{"compound": "W2NbS5Se", "space_group": "#8", "system": "nanosheet, 2 monolayers", "method": "PBE+D3(BJ)", "remark": "doubtful", "workfunction [eV]": 5.6}
{"compound": "AlSc2Y3N6", "space_group": "#156", "method": "PBE", "heat of formation [eV atom⁻¹]": -1.6}
{"compound": "NaInOS", "space_group": "Pmm2", "system": "neutral In-on-Na antisite, 32-atom cell", "method": "PBE", "greatest distance moved by any host atom [angstrom]": 0.075}
{"compound": "4H-SiC", "space_group": "#186", "observed": "band gap 3.2 eV (4H, 300 K)", "method": "PBE", "calculated energy band gap [eV]": 2.2}